Formula, Space group, System, Functional, Remark, Result
K2SrO2, No. 164, -, DFT-PBEsol, -, C33 1.27 GPa; C44 0.96 GPa; isotropic Poisson ratio (VRH) 0.216
C10H10Cl2CdN6O2, P-1, -, PET-OMat-S+D3(BJ) (machine-learned potential), without LO-TO splitting, maximum zone-center phonon frequency (no LO-TO splitting) 3445 cm-1
MnFeSe2, No. 115, "ε_[001] = -1.5%, uniaxial", DFT (LDA), -, calculated band gap E_g 0.0 eV
KScS2, P63/mmc, -, SevenNet-l3i5 (machine-learned potential), without LO-TO splitting, maximum zone-center phonon frequency (no LO-TO splitting) 361 cm-1
Hg3PbS2Se2, Cmm2, -, DFT-PBEsol, -, average electron effective mass 0.37 m₀
Ge2ZrTiO6, Pm, -, MACE-MPA-0 (machine-learned potential), -, V/N 14 Å³/atom
Ti3Fe4Ga, P4/mmm, +3% biaxial strain in the (001) plane, PET-OMat-S (machine-learned potential), -, energy relative to the unstrained structure 23.95 meV/atom; average of the two in-plane principal stresses (tension taken as positive) 9.574 GPa
MnNi2Al3, No. 123, -, DFT-PBEsol, -, V/N 12 Å³/atom
Ti3MoCo2Si3, No. 38, (001) plane strained biaxially by +2%, MACE-MPA-0 (machine-learned potential), -, energy relative to the unstrained structure 10.16 meV/atom; average of the two in-plane principal stresses (tension taken as positive) 5.787 GPa
KLiCrO4, No. 82, (001) plane strained biaxially by +1%, vdW-DF-C09, doubtful, average electron effective mass 5.36 m₀
B2PAs, R3m, -, WC, -, harmonic mean of the directional hole effective masses 0.254 m₀
TaNb6WC4, No. 156, pressure: 8 GPa, DFT-r2SCAN, -, lattice parameter a 3.090 Å; c 19.51 Å; ρ 9.990 g cm⁻³; mean distance to the closest neighbouring atom 2.165 Å; smallest first-neighbour distance of tantalum 2.167 Å; longest center-to-vertex distance in the Ta coordination polyhedron 2.167 Å
CS2, Pnma, -, PET-MAD-S 1.6+D3(BJ) (machine-learned potential), -, V/N 25 Å³/atom
RbKNaAs, P63mc, -, SOGGA, -, compression modulus 16 GPa
TiAg2Al5, No. 139, -, DFT-r2SCAN, -, V/N 16 Å³/atom
TaRu2P2, No. 164, cell parameters taken from TaNi2P2, DFT-r2SCAN, -, mean distance to the closest neighbouring atom 2.265 Å; average distance from the Ru site to its 4 nearest neighbors 2.236 Å